Simulation summary

At the LAK level, Sn3Ce (Pm-3m) (remark: in its own antiferromagnetic order) shows a magnetic moment of 0.0 μ_B/atom. According to HSEsol, BaCuB2O5 (C2) has a magnetic moment of 0.1 μ_B/atom. According to revPBE+D3, half-Heusler BiPdGd (remark: in its own antiferromagnetic order) has a magnetic moment of 0.0 μ_B/atom. At the revPBE level, FeGe2 (I4/mcm) (remark: in its own antiferromagnetic order) shows a magnetic moment of 0.0 μ_B/atom. According to MS2, Magnéli phase tetravanadium heptoxide has a magnetic moment of 0.5 μ_B/atom. According to revTPSS, CeRhIn5 (P4/mmm) has a magnetic moment of 0.1 μ_B/atom. At the PBE0 level, cubic V4GaS8 shows a magnetic moment of 0.5 μ_B/atom. Experiment gives it a saturation moment per atom of 0.062 μB. At the r2SCAN+rVV10 level, Ni12Yb2P7 (P-6) shows a magnetic moment of 0.0 μ_B/atom.